Cu₂O(100) with 5.6 bridging OH/nm² (model of native copper oxide), reaction O-H* + RuCpEt(CO)2 → O-Ru(C5H5)(CO)2* + C2H6 (RuCpEt(CO)2 = dicarbonyl(cyclopentadienyl)(ethyl)ruthenium), lateral cell area: 1.43 nm²
functional: optB88-vdW//r2SCAN+rVV10
remark: r2SCAN+rVV10 missed its lab check on barriers
energy barrier with respect to the adsorbed state: 1.64 eV
apparent activation energy relative to the separated reactants: 0.78 eV

In-Ga-Zn oxide (amorphous, 2:2:1 metal atomic ratio), O atom (of a hydroxyl; neighbours Zn at 1.91 Å (which has 4 O), Ga at 1.98 Å (5 O), Zn at 2.46 Å (5 O); H at 0.995 Å; 1.0 Å from the defect) at interstitial H (charge -1; as a hydroxyl; nearest metals Zn at 2.3 Å, Zn at 2.4 Å, Ga at 2.7 Å, Zn at 2.7 Å and Ga at 2.7 Å)
functional: LAK on r2SCAN geometries
remark: such values missed their lab check; a learned potential made the glass; the structure isn't a minimum in HSE06; metals trap two of the electrons, and in HSE06 such forms are almost never as stable as charge +1; the sign means little, as η is near 1
¹⁷O quadrupolar coupling constant C_Q: -5.07 MHz
EFG asymmetry parameter η: 0.98

glassy InGaZnO₄, In atom (with a share of the trapped electrons; neighbours O at 2.03, 2.13, 2.44 and 2.56 Å; nearest metal In at 2.98 Å; 3.06 Å from the defect) at interstitial H (charge -1; as a hydroxyl; nearest metals Zn at 2.4 Å, Zn at 2.4 Å, Zn at 2.4 Å, Zn at 2.9 Å and Zn at 3.0 Å)
functional: r2SCAN
remark: a learned potential made the glass; metals trap two of the electrons, and in HSE06 such forms are almost never as stable as charge +1; includes a lasting rearrangement of the glass
excess s-electron population in the atomic sphere over that of the same atom in the absence of the defect: 0.21

single gas-phase pair of neutral Li and Cd atoms, lowest state identified, spin-unrestricted SCF
functional: scalar-relativistic r2SCAN
expectation value of S² at a separation of 2.4 Å: 0.76
expectation value of S² at a separation of 2.6 Å: 0.76

polar orthorhombic (Pca21) HfO2 with Sr on 3.12% of the cation sites and compensating vacancies on 1.56% of the O sites, (001) film at +2% biaxial strain, one quasi-random Hf31SrO63 cell, single domain, axis 1 the long one and 3 along the polarization as counted from fluorite
functional: r2SCAN+rVV10
remark: not checked against measurements
d33,f (clamped film, out-of-plane): -5.92 pm/V

Mo(110)-(2×1) with 0.5 ML of O in threefold hollow sites, surface Mo atom (bonded to H, O and 10 Mo; 1.1 Å below the adsorbate-free surface's top heavy atom) beside intact adsorbed SiHMe3, surface concentration Γ = 0.89 nm⁻²
functional: RPBE ΔSCF on r2SCAN+rVV10 geometries
remark: its lab check passed, but had no case like this; at best metastable, as a reacted form is lower
Mo 3d5/2 XPS peak position on a Fermi-referenced binding-energy scale calibrated with one measured line: 228.04 eV
Mo 3d5/2 binding energy shift relative to the substrate peak: 0.14 eV

monoclinic ordered Hf₀.₅Zr₀.₅O₂ (space group Pc), Ga on the Hf site (Ga(Hf)), spin state with total moment 2 μB for defect charge +1 and 1 μB for defect charge 0, metastable form of the defect at charge 0
functional: DD-r2SCAN
remark: the same atoms are lower as another defect; such values missed their lab check
energy of the effective phonon mode at charge +1, 1D configuration coordinate for the +1/0 transition: 27 meV
relaxation energy in charge state 0, from the equilibrium geometry of charge state +1: 1.28 eV
Huang–Rhys factor for lattice relaxation after the charge-state change +1 → 0, evaluated in charge state 0: 38
energy of the effective phonon mode at charge 0, 1D configuration coordinate for the +1/0 transition: 29 meV
PL FWHM (0 K, electron capture, initial charge +1): 0.49 eV

layered hexagonal AlN doped with 33.3 cat% Sc, held flat, pinned to the wurtzite polymorph's (0001) surface mesh, biaxial in-plane strain of -2%, cation disorder from a single Al₃₂Sc₁₆N₄₈ SQS
functional: r2SCAN
remark: not checked against measurements
total energy relative to the wurtzite-structure film: 389.3 meV per formula unit

amorphous indium gallium oxide with an atomic In:Ga ratio of 1:1, O atom (neighbours Ga at 1.94 Å (which has 4 O), Ga at 2.04 Å (5 O), In at 2.05 Å (3 O); 3.24 Å from the defect) at an O vacancy holding one H (charge 0; as H on metal; the missing O was bonded to 3 Ga; nearest metals Ga at 1.8 Å, In at 2.0 Å, Ga at 2.7 Å, Ga at 3.3 Å and Ga at 3.4 Å)
functional: r2SCAN
remark: a learned potential made the glass; this form is never the stable one in HSE06
s-orbital spin population in the atom's PAW sphere: 0.002 electrons
α minus β p-electron population in the atom's PAW sphere: 0.049 electrons

cubic InP (indium(III) phosphide) (space group F4̄3m), S_P at the (111) intrinsic stacking fault, defect charge of +1
functional: r2SCAN (VASP)
remark: not checked against measurements; uncertain by about 0.005 eV from the potential step across the fault
dopant segregation energy at the site closest to the fault plane, taken from the side of the polar fault with the lower dopant energy, negative values meaning segregation is favored: 0.007 eV
dopant segregation energy at the most favorable site near the fault, taken from the side of the polar fault with the lower dopant energy, negative values meaning segregation is favored: -0.007 eV

beta-Si3N4 (space group P63/m), Zr on Si's site, charge -1, spin 1/2, about Cs symmetry
functional: PBEsol on HSE06 geometries
total net spin on nitrogen atoms: 0.29 electrons
total net spin on silicon atoms: 0.28 electrons
total net spin on zirconium atoms: 0.43 electrons

H₂Se on α-cristobalite SiO₂(101) with 4.9 single silanols per nm², molecular adsorption, coverage 0.61 nm⁻²
functional: ωB97M-V//r2SCAN+rVV10
remark: the same calculation in r2SCAN+rVV10 missed its lab check
electronic adsorption energy ΔE_ads, exothermic negative: -0.37 eV

Co(0001) (clean surface), surface Co atom (bonded to 9 Co, and to 2 F of the adsorbate; 0.1 Å above the adsorbate-free surface's top heavy atom) beside reacted ClF3 (split into Cl (on Co) and 3 × F (on Co)), surface concentration Γ = 1.19 nm⁻²
functional: r2SCAN on r2SCAN+rVV10 geometries
remark: other products may be lower
atoms-in-molecules (AIM) charge on Co in the ground state: 0.37 e
Bader charge on Co in the core-hole state, including the charge of the hole: 0.20 e
ground-state spin moment localized on Co: 2.03 μ_B
local spin moment ms(Co) with the core hole present: 0.70 μ_B

splitting of molecularly adsorbed P2 into 2 P adatoms on the Si-terminated IrSi(011) facet (axes ordered b < a < c)
functional: RPBE//rev-vdW-DF2
activation barrier relative to the adsorbed reactant: 0.87 eV

Ruddlesden-Popper Sr4Ti3O10 with 1 La for Sr and 1 Al for Ti in 2 formula units, lowest arrangement found, stress-free, space group C2
functional: LDA
remark: not checked against measurements
theoretical E_gap: 1.86 eV

gas-phase dissociative electron attachment e⁻ + S(OH)(OiPr) → S(OH) + OiPr⁻
functional: B2GP-PLYP-D3(BJ)//ωB97X-D3(BJ)
remark: not checked against measurements
0 K thermochemical threshold energy: 1.00 eV

perovskite SrTiO3 with 1 Al for Ti and 1 F for O in 8 formula units, lowest arrangement found, stress-free, space group P1
functional: PBEsol
remark: not checked against measurements; its symmetry isn't settled
lowest optical phonon frequency ω(Γ) for the 40-atom cell with no LO-TO correction: 25 1/cm
frequency of the hardest optical Γ mode in the 40-atom cell with no LO-TO correction: 826 1/cm

BMe3 adsorbed on amorphous Al2O3 with 7.2 OH per nm², molecular adsorption, coverage 0.90 nm⁻²
functional: r2SCAN+rVV10
remark: not checked against measurements; one small patch, and a learned potential made the glass; the surface is metastable, as it has a lower form
electronic adsorption energy ΔE_ads, exothermic negative: -0.99 eV

aqueous cleavage of the Al-N bond of [Al(OH)3-NH2]⁻ (a cluster model of AlN in an alkali) by acid hydrolysis with H3O⁺, 3 extra explicit H2O, [etchant] = 1 M, hydrolysis pathway
functional: r2SCAN-D4/SMD//B3LYP-D4
remark: this method missed its lab check; the metal has fewer neighbors than in many solids, so may react far more easily than its film; the metal may hold too few waters; ωB97M-V's barriers on metals are below measured ones
Gibbs free energy of activation ΔG‡ at 25 °C for the greatest climb from the reactants or any previously reached minimum: 29.5 kJ mol⁻¹
log10 k (Eyring, per bond, k in s⁻¹, 25 °C, 1 M etchant): 7.6

body-centered cubic niobium metal, r²SCAN geometry
functional: r2SCAN
ρ₀λ figure of merit in the constant-mean-free-path approximation: 3.97 ×10⁻¹⁶ Ω m²

SiCl₄ on 4H-SiC(0001) terminated by one H atom per surface Si atom, molecular adsorption, coverage 1.02 nm⁻²
functional: r2SCAN+rVV10
remark: not checked against measurements
electronic adsorption energy ΔE_ads, exothermic negative: -0.28 eV

gas-phase reaction In(OEt) → InH + MeCHO
functional: transition-state theory on PBE0-D3(BJ)//ωB97M-V
remark: not checked against measurements; the saddle lies below the separated products
decadic logarithm of k∞ in s⁻¹ at a temperature of 200 °C: -1.0
decadic logarithm of k∞ in s⁻¹ at a temperature of 300 °C: 1.8
decadic logarithm of k∞ in s⁻¹ at a temperature of 400 °C: 3.7

one Pt atom on free-standing monolayer h-BN with a divacancy
functional: rev-vdW-DF2 on r2SCAN+rVV10 geometries
remark: the same calculation in r2SCAN+rVV10 missed its lab check
E_ads at the most favorable site, referenced to the isolated atom, positive for binding: 8.19 eV
transition-state energy for penetration relative to the free atom: -7.93 eV
relative energy of the deepest site (zero: adatom on pristine sheet): -6.40 eV
transition-state energy for passing through the sheet, relative to an adatom on the pristine sheet: -6.14 eV

vapor-phase conversion of NbCl₅ and SiH₂Cl₂ into NbHCl₄ and SiHCl₃ by exchange of ligands
functional: PBE0-D3(BJ)//ωB97X-D3(BJ)
remark: not checked against measurements
ΔH‡ (298 K, singlet path, vs. separated reactants): 52.7 kJ mol⁻¹